DFT results

r2SCAN with a full core hole predicts that a random O atom in glassy InGaZnO4 (non-defective) (remark: such values missed their lab check; a learned potential made the glass) has an average K-edge X-ray absorption threshold of the 7 oxygen sites bound to 1 In, 1 Ga and 2 Zn, taken where the cross section reaches 0.25 Mb with 1 eV broadening and calibration against the measured peak of ZnO of 532.27 eV, a center of gravity of the O K-edge absorption from 528 to 548 eV (mean of 64 sites, 1 eV broadening, energy scale calibrated to the measured ZnO peak) of 538.56 eV, a lowest O K-edge XAS centroid among 64 sites (528–548 eV window, 1 eV broadening, aligned to the experimental peak of ZnO) of 537.96 eV, an O K-edge absorption centroid (528–548 eV, 1 eV broadening, calibrated to the measured ZnO peak, maximum over 64 sites) of 539.22 eV, a site-to-site variation (1σ) in the O K-edge XAS centroid energy across 64 sites of 0.27 eV and a centre of gravity of the oxygen K-edge absorption spectrum in the range 528–548 eV (broadened by 1 eV, calibrated to the experimental ZnO peak), mean for the 5 sites with 2 Ga and 1 Zn nearest neighbours of 538.68 eV.

rev-vdW-DF2//r2SCAN+rVV10 predicts that the reaction [C2H2N3]* + Ru(EtCp)2 → EtCp* + [C2H2N3]Ru(EtCp) (Ru(EtCp)2 = bis(ethylcyclopentadienyl)ruthenium) at a full inhibitor layer of 1,2,4-triazole (bound by triazole + OH* → C2H2N3* + H2O; 3.4 per nm²) on amorphous SiO2 surface bearing 4.1 OH groups per nm² (surface cell area 1.45 nm²) (remark: not checked against measurements; one patch of a glass that a learned potential made; the slab has a lower form) has a ΔE, separated reactants → separated products of 2.24 eV.